PET-MAD-S 1.6 (machine-learned potential) predicts that ordered Ti2TaMo0.5W0.5Si4 in Amm2 has a formation energy of -0.33 eV per atom.